RPBE//r2SCAN+rVV10 gives the etch step (*Si)2(*SiF)Si• + CF4(g) → (*Si)2(*SiF)SiF + CF3(g) (the dangling bond taking F from CF4) on Si(100)-(2×1), with one F on each dimer atom (1.18 nm² cell) (remark: not checked against measurements) a pre-reaction adsorption energy, negative for a bound state of 0.20 eV, an energy change of reaction, separated reactants to products after desorption of -0.18 eV, an energy of the adsorbed products relative to the separated reactants, before desorption of 0.05 eV and a desorption energy of the product molecule of -0.23 eV.

r2SCAN predicts that an O atom (neighbours Ga at 1.86 Å (which has 4 O), Ga at 1.91 Å (4 O), Zn at 1.97 Å (3 O); 2.43 Å from the defect) at an O vacancy (charge +1; the missing O was bonded to 1 Ga and 3 Zn; nearest metals Zn at 1.9 Å, Zn at 1.9 Å, Ga at 2.0 Å, Zn at 2.1 Å and Zn at 3.7 Å) in amorphous oxide of Ga and Zn in the atomic ratio 1:1 (remark: not checked against measurements; a learned potential made the glass; this form is never the stable one in HSE06) has a ¹⁷O Fermi contact term of -84.0 MHz, a principal ¹⁷O HFCC (smallest in magnitude) of -75.0 MHz, a ¹⁷O HFC tensor principal value of intermediate magnitude of -75.0 MHz and a largest-magnitude ¹⁷O A-tensor principal component of -102 MHz.

HSE06 gives the in-layer Se interstitial defect in free-standing ML 2H-MoSe2 (remark: the same atoms are lower as another defect; such sites, shapes and spins missed their lab check) a net spin magnetic moment (q = +2) of 0.0 μB and a net spin magnetic moment (q = +1) of 1 μB.

B3LYP-D4/C-PCM gives the second intermediate state on the reaction path for Al–Sb bond rupture by H3PO4 in water-solvated Al(OH)2(H2O)-SbH2 (cluster model for AlSb) (3 further explicit waters, etchant at 1 mol/L, a path on which the metal first binds the new group; at this point: with the bond broken and a new group other than water on the metal) a d(Al–Sb) for the bond to the leaving group of 4.279 Å.

PBEsol predicts that the 180° domain wall on (010) in polar orthorhombic (Pca21) ZrO2 (with the tetragonal pattern kept and the polar layers shifted by half a cell, strained across the polar axis by 0% along a and +3% along b) (remark: not checked against measurements) has a wall energy of 221 mJ/m², a wall-migration barrier for the entire wall advancing one step, each O staying in its own cation tetrahedron of 54.9 mJ/m² and a polarisation change across the wall, with oxygen remaining in its cation tetrahedron of 99.2 μC/cm².

r2SCAN+rVV10 predicts that MoO2Cl2 adsorbed on a full inhibitor layer of acetic acid (bound by AcOH + NH2* → C2H3O2* + NH3; 4.3 per nm²) on amorphous Si3N4 with 4.3 NH2 and 4.3 NH per nm² (1.16 nm² cell) (remark: not checked against measurements; one patch of a glass that a learned potential made; the slab has a lower form) has a molecular adsorption energy (negative if bound) of -1.01 eV.

DD-PBE0 on HSE06 geometries predicts that a vanadium atom occupying a Si lattice site in low quartz (silica) (charge 0, spin 1/2, about C2 symmetry, nucleus: Si with 4 O at 1.61 to 1.62 Å, 3.14 Å from the atom with the most spin, mean of 2 alike) has a local spin population from Voronoi analysis of 0.003 electrons.

r2SCAN+rVV10 predicts that a surface Ru atom (bonded to O and 9 Ru, and to Br of the adsorbate; 1.2 Å below the adsorbate-free surface's top heavy atom; one of 3 alike) beside intact adsorbed HfBr4 on Ru(0001), with a quarter layer of O in hcp hollows (2×2) (coverage 0.99 per nm²) (remark: partly dissociated, with a bond stretched by over 18%; a bond of the surface opens) has a r(Ru-O) of 2.00 Å, a shortest Ru-Ru bond distance of 2.58 Å, a Ru-Ru bond length (max) of 2.82 Å and a Ru–Br bond length to the adsorbate of 2.84 Å.

r2SCAN-D4//ωB97X-D3(BJ) gives the loss of Cl⁻ from MoSCl2 on gas-phase electron attachment to leave neutral MoSCl (remark: not checked against measurements) a thermochemical reaction threshold ΔE(0 K) of 0.65 eV.

HSE06 predicts that interstitial W in α-Al2O3 (R-3c) (charge +1, spin 1/2, about Ci symmetry, nucleus: Al with 6 O at 1.79 to 2.22 Å and 1 W at 2.28 Å, 2.28 Å from the atom with the most spin, mean of 2 alike) has a ²⁷Al quadrupolar coupling constant of -12.2 MHz, a ηQ of 0.11, a local spin population from Voronoi analysis of 0.006 electrons, a s-orbital spin population in the atom's PAW sphere of -0.003 electrons, a spin-up minus spin-down p occupation in the atom's PAW sphere of -0.001 electrons and a d-orbital spin population in the atom's PAW sphere of 0.002 electrons.

r2SCAN on r2SCAN+rVV10 geometries gives a Mo atom (bonded to 2 O and 2 Cl, and to 2 O of the surface) of intact adsorbed MoO2Cl2 on amorphous InGaZnO4 with 6.9 OH groups/nm² (coverage 0.86 per nm²) (remark: one small patch, and a learned potential made the glass; the surface is metastable, as it has a lower form; partly dissociated, with a bond stretched by over 18%; at best metastable, as a reacted form is lower; a bond of the surface opens; less sure, as electrons probably drifted into a level that the hole pulls down) an atoms-in-molecules (AIM) charge on Mo with the core vacancy present and its charge counted of 2.29 e and a core-hole-induced increase in the adsorbate's Bader electron count (overestimates CT) of 0.59.

r2SCAN+rVV10 predicts that In(acac)3 adsorbed on hydroxylated β-Ga2O3(010), with 5.8 terminal OH and 5.8 bridging OH per nm² (coverage 0.49 per nm², intact) (remark: partly dissociated, with a bond stretched by over 18%) has a shortest O_ads–Ga_surf bond distance of 2.16 Å, a shortest In_ads–O_surf bond distance of 2.11 Å, a shortest H-bond distance r(H···O), surface-donated of 1.82 Å, a maximum change in In–O bond length upon adsorption of 1.313 Å, a maximum change in C–O bond length upon adsorption of 0.034 Å and a largest C-C bond length change, adsorbed minus free molecule of -0.028 Å.